B2 IrAl was studied in rev-vdW-DF2, where its mean Fermi velocity equals 4.378 10⁵ m/s, its shear modulus (Hill average) equals 92.61 GPa, its Young's modulus (Hill average) equals 246.0 GPa, its elastic constant C11 equals 313.7 GPa, its elastic constant C12 equals 201.2 GPa and its elastic constant C44 equals 129.4 GPa.

Within PBE, In2Bi (P6/mmm) is found to have a mean Fermi velocity of 9.279 10⁵ m/s.

Within PW91, ZrCrN2 (P-6m2) is found to have a mean Fermi velocity of 1.717 10⁵ m/s.

Ag2InSn (Cmmm) (biaxial ε∥ = +2%, (010) plane) was studied in PBE, where its mean Fermi velocity equals 10.34 10⁵ m/s, its energy relative to the unstrained cell equals 2.764 meV/atom and its mean in-plane stress, positive in tension equals 1.395 GPa.

Within PW91, HfN (P63/mmc) (+1.2% uniaxial strain along [0001]) (remark: doubtful) is found to have a mean Fermi velocity of 5.042 10⁵ m/s.

In the lab, Ni3Fe (Cu3Au type, Pm-3m) shows an ordered moment of 2.97 μB (for Fe, ordered, neutron diffraction). Ni3Fe (Fm-3m) was studied in r²SCAN, where its mean Fermi velocity equals 2.509 10⁵ m/s and its largest spin moment on one atom equals 3.133 μB.

Within LDA, Ag2Cd (I4/mmm) (remark: doubtful) is found to have a mean Fermi velocity of 13.99 10⁵ m/s.

Within PBEsol+SOC, rock-salt niobium mononitride is found to have a mean Fermi velocity of 8.920 10⁵ m/s.

Within PBEsol, Au3Cu (Pm-3m) (uniaxial ε_[001] = +2%, ε⊥ = 0) is found to have a mean Fermi velocity of 8.272 10⁵ m/s, an energy relative to the unstrained cell of 3.270 meV/atom and a uniaxial stress, positive in tension of 3.735 GPa.

ZrN (P63/mmc) (-1% uniaxial strain along [0001]) was studied in r²SCAN (remark: doubtful), where its mean Fermi velocity equals 4.685 10⁵ m/s.

Within WC, InAgCu2 (P-3m1) is found to have a mean Fermi velocity of 9.499 10⁵ m/s.

D03 Cu3Sn (pressurized to 3 GPa) was studied in LDA, where its mean Fermi velocity equals 12.64 10⁵ m/s.

Within r²SCAN+rVV10, ZrMoN2 (P-6m2) ((10-10) biaxial strain, ε∥ = +2%, ε⊥ = 0) (remark: doubtful) is found to have a mean Fermi velocity of 2.408 10⁵ m/s.

Within PBEsol, MnPd2Cu (Fm-3m) (remark: doubtful) is found to have a mean Fermi velocity of 6.107 10⁵ m/s.

barium monosilicide (Cmcm) (constrained to the BaGe lattice) was studied in AM05 (remark: doubtful), where its mean Fermi velocity equals 2.969 10⁵ m/s.

Within PBEsol, PdPt3 (Pm-3m) (remark: doubtful) is found to have a mean Fermi velocity of 2.929 10⁵ m/s.

alpha-tantalum hemicarbide (P-3m1) (biaxial ε∥ = -2.4%, (0001) plane) was studied in r²SCAN (remark: doubtful), where its mean Fermi velocity equals 4.050 10⁵ m/s.

simple cubic antimony was studied in PW91, where its mean Fermi velocity equals 16.24 10⁵ m/s.

Within vdW-DF2, Li2TlAl (Fm-3m) (remark: doubtful) is found to have a mean Fermi velocity of 12.18 10⁵ m/s.

LaPb2 (P6/mmm) was studied in PBEsol (remark: doubtful), where its mean Fermi velocity equals 4.839 10⁵ m/s.

Within r²SCAN, TiCrN (P3m1) is found to have a mean Fermi velocity of 3.663 10⁵ m/s.

Hf2SiGe (Pmmm) (on the lattice of Ti2SiGe) was studied in PBE (remark: doubtful), where its mean Fermi velocity equals 5.671 10⁵ m/s.

Within PBE, Co2GaSn (P4/mmm) is found to have a mean Fermi velocity of 4.688 10⁵ m/s and a largest spin moment on one atom of 0.736 μB.

Within TPSS, hexagonal close-packed iridium (pressurized to 5 GPa) (remark: doubtful) is found to have a mean Fermi velocity of 5.348 10⁵ m/s.

Within MS2, SnCdS2 (P4/mmm) (remark: doubtful) is found to have a mean Fermi velocity of 6.638 10⁵ m/s.

Within PBE, NiCu2 (Immm) is found to have a mean Fermi velocity of 4.775 10⁵ m/s.

ordered Ta0.5Nb0.5P (Pmm2) (+0.8% strain applied along the [010] axis) was studied in PBE (remark: doubtful), where its mean Fermi velocity equals 3.315 10⁵ m/s.

Within PBE, CuIn (R-3m) (remark: doubtful) is found to have a mean Fermi velocity of 10.43 10⁵ m/s.

Within PBEsol, ZrSi3 (I4/mmm) (remark: doubtful) is found to have a mean Fermi velocity of 5.450 10⁵ m/s.

selenium (C2/m) was studied in PBE+D3(BJ), where its mean Fermi velocity equals 5.786 10⁵ m/s and its energy relative to the P3221 structure equals 97.96 meV/atom.

CoAgZn2 (P4/mmm) (biaxial ε∥ = -0.5%, (001) plane) was studied in WC, where its mean Fermi velocity equals 4.614 10⁵ m/s.

Within WC, bismuth antimonide (P4/mmm) (starting from the Pm structure) (remark: doubtful) is found to have a mean Fermi velocity of 12.85 10⁵ m/s.